First-principles data

## tetragonal In₂Mg (space group #139), uniaxial [110] strain of +4.5%
DFT-r2SCAN results
remark: doubtful
energy relative to the unstrained cell: 2.369 meV/atom

## stannite-type HgCu₂GeS₄, (100) biaxial strain, ε = -2%
DFT-PBEsol results
energy relative to the unstrained cell: 4.041 meV/atom
mean in-plane stress, positive in tension: -1.594 GPa

## Mn5Ni (space group Amm2), +3% uniaxial strain along [010], other dimensions held
MEAM (force field) results
energy relative to the unstrained cell: 6.638 meV/atom
uniaxial stress, positive in tension: 5.512 GPa

## monoclinic ZnCd₂PbSe₄ (space group #8), ε_biax = +1.6% in the (010) plane, all other strains zero
MACE-MPA-0 (machine-learned potential) results
energy relative to the unstrained cell: 3.852 meV/atom
mean in-plane stress, positive in tension: 1.226 GPa

## laitakarite (Bi4Se3) (space group R-3m), +1.2% uniaxial strain along [0001]
rVV10 results
energy relative to the unstrained cell: 0.414 meV/atom
uniaxial stress, positive in tension: 0.344 GPa

## rutile VO₂ (space group #136), uniaxial [110] strain of +1.5%
MACE-MPA-0 (machine-learned potential) results
energy relative to the unstrained cell: 1.934 meV/atom
uniaxial stress, positive in tension: 3.819 GPa

## trigonal Pt₂SnS₄Se₂ (space group #156), (0001) biaxial strain, ε = +0.75%
rev-vdW-DF2 results
energy relative to the unstrained cell: 1.194 meV/atom
mean in-plane stress, positive in tension: 1.238 GPa

## orthorhombic MoTiGe (space group #62), uniaxial [010] strain of -1%
PET-OMat-S (machine-learned potential) results
energy relative to the unstrained cell: 0.711 meV/atom
uniaxial stress, positive in tension: -1.408 GPa

## monoclinic Pt₄Ca₅ (space group #12), (001) biaxial strain, ε = +0.75%
DFT-PBEsol results
energy relative to the unstrained cell: 0.616 meV/atom
mean in-plane stress, positive in tension: 0.600 GPa

## tetragonal ZnSe (space group #136), (100) biaxial strain, ε = +0.75%
Stillinger-Weber (force field) results
energy relative to the unstrained cell: 0.890 meV/atom
mean in-plane stress, positive in tension: 0.771 GPa

## Ag, (111) biaxial strain, ε = -1.5%
DFT-r2SCAN results
remark: doubtful: the k-mesh, or the interpolation on it, may be too coarse
energy relative to the unstrained cell: 4.580 meV/atom
mean in-plane stress, positive in tension: -3.151 GPa

## monoclinic Pt₃Si, (100) biaxial strain, ε = -3%
PET-OMat-S (machine-learned potential) results
energy relative to the unstrained cell: 20.95 meV/atom
mean in-plane stress, positive in tension: -6.818 GPa